- CdHgSSe [R3m], -4.5% biaxial strain in the (0001) plane: Stillinger-Weber (force field) volume 24.9 Å³ per atom